r2SCAN+U run on TaMoO4(010) surface (space group Cmmm) finished: γ_surf = 0.9 J/m^2
r2SCAN run on ThWCoSi2 (space group Cccm), (311) surface finished: γ_surf = 1.7 J/m^2
r2SCAN+rVV10 run on Mg2InVN4 (space group I-42m) finished: compression modulus = 148 GPa
r2SCAN run on LaIrIn (space group Pnma) finished: modulus of rigidity (G) = 25 GPa, tensile modulus = 70 GPa
r2SCAN+rVV10 run on GaMoTe2Se (space group R3m) finished: crystal density = 6.54 g cm⁻³, energy above the convex hull of competing phases = 60 meV atom⁻¹, cohesive energy = 3.76 eV atom⁻¹
r2SCAN+rVV10 run on Ni2Zr25Br48 (space group R3m) (remark: the magnetic order is undecided) finished: max. atomic moment = 0.38 Bohr magnetons, μ_0M_s = 0.01 T, energy change from FM to the most stable non-FM ordering = 0.0 meV per magnetic atom
r2SCAN run on GaVO4 (space group P3_121) finished: total magnetic moment per atom = 0.0 Bohr magnetons per atom
r2SCAN+rVV10 run on In3Se4S (space group R-3m) finished: crystal density = 5.85 g cm⁻³, energy above the convex hull of competing phases = 122 meV atom⁻¹, cohesive energy = 3.26 eV atom⁻¹, N(EF) = 0.49 per eV per atom
r2SCAN run on Bi2O2Se (space group I4/mmm), V_Bi^{×} defect, bismuth-rich environment finished: formation enthalpy = 3.6 eV
r2SCAN+rVV10 run on LaInS2 (space group P6_3/mmc) finished: modulus of rigidity (G) = 18 GPa, tensile modulus = 47 GPa
r2SCAN run on W18C18H (space group P-6m2), non-spin-polarized finished: crystal density = 15.52 g cm⁻³, cohesive energy = 7.80 eV atom⁻¹, N(EF) = 0.092 per eV per atom
r2SCAN+U run on Bi3CuO6 (space group P2/c) finished: crystal density = 8.56 g cm⁻³